Calculated properties

| Formula | Symmetry | Case | Functional | Remark | Result |
|---|---|---|---|---|---|
| a free-standing (-201) film of 6 cation layers cut from β (C2/m) Ga2O3 | - | indexed on a 12.2 × 3.0 × 5.8 Å cell, 2×1 cell, with 1 NH3 taken up on each face per 45 Å² cell | r2SCAN+rVV10 | not checked against measurements; sensitive to the arrangement of H | ECN of cation layer 1 from the higher-vacuum-level face 4.8; ECN of cation layer 2 from the higher-vacuum-level face 4.7; ECN of cation layer 3 from the higher-vacuum-level face 4.9; ECN of cation layer 4 from the higher-vacuum-level face 4.9; ECN of cation layer 5 from the higher-vacuum-level face 4.7; ECN of cation layer 6 from the higher-vacuum-level face 4.8 |
| Rh–CH3C(O)CHC(CH2)O bond cleavage in Rh(CH3C(O)CHC(CH2)O)(CO)2*, yielding Rh(CO)2* and CH3C(O)CHC(CH2)O*, on Rh(111) | - | - | harmonic transition-state theory on optB88-vdW//rev-vdW-DF2 | the same calculation in rev-vdW-DF2 missed its lab check on barriers; DFT didn't follow the whole path | 200 °C forward rate constant, log10(k/s⁻¹) 3.3; 300 °C forward rate constant, log10(k/s⁻¹) 5.2; 400 °C forward rate constant, log10(k/s⁻¹) 6.5; log10(k_rev/s⁻¹) at 300 °C, per site at unit coverages 9.1 |
| the aqueous cleavage of the Si-Ge bond of Si(GeH3)(OH)2-GeH3 (a cluster model of SiGe) by acid hydrolysis with H3O⁺ | - | 3 further explicit waters, etchant at 1 mol/L, direct path with no adduct | ωB97M-V/C-PCM//B3LYP-D4 | this method missed its lab check; the change with temperature is unreliable; probably too high, as the hydronium must stay beside the bond; ωB97M-V's barriers for Ge and SiGe are far above those from measured etch rates | decadic logarithm of the Eyring–Polanyi rate per bond in s⁻¹ at 80 °C with etchant at 1 mol dm⁻³ -11.2; decadic logarithm of the Eyring–Polanyi rate per bond in s⁻¹ at 160 °C with etchant at 1 mol dm⁻³ -8.9 |
| the gas-phase dissociative electron attachment e⁻ + ZnEt(SH) → Zn(SH) + C2H5⁻ | - | - | ωB97M-V//ωB97X-D3(BJ) | not checked against measurements | 0 K thermochemical threshold energy 3.12 eV |
| interstitial B at the Σ5 (310)[001] symmetric tilt grain boundary in L12 Al3Sc | - | most stable site, one solute atom per 1.06 nm² | DFT (r2SCAN) | - | minimum B-Al distance from the solute 2.10 angstrom; minimum B-Sc distance from the solute 2.27 angstrom; atomic volume of the B solute (Voronoi) 10.9 Å^3 |
| zinc-blende SiGe | F-43m | vacancy of Ge next to interstitial F, an ordered alloy, charge -2, spin 1/2, about Cs symmetry, nucleus: Si with 4 Ge at 2.40 to 2.42 Å, 6.27 Å from the atom with the most spin, mean of 2 alike | r2SCAN on HSE06 geometries | - | ∫(ρ↑ − ρ↓) dV over the atom's Voronoi cell 0.018 electrons |
| dissociative attachment process e + CrO2I2 → I + CrO2I⁻ in the gas phase | - | - | ωB97M-V//ωB97X-D3(BJ) | not checked against measurements; unsure, as CCSD(T) disagrees; the double hybrid and the other functionals disagree | 0 K thermochemical threshold energy -2.34 eV |
| 4-atom Cu cluster on hydroxylated monoclinic HfO2(-111), with 2.3 terminal OH and 2.3 bridging OH per nm² | - | before reaction with the surface | HSE06+D3(BJ)//r2SCAN+rVV10 | the same calculation in r2SCAN+rVV10 missed its lab check | energy of the heaped or upright form less the flat-lying form 0.77 eV |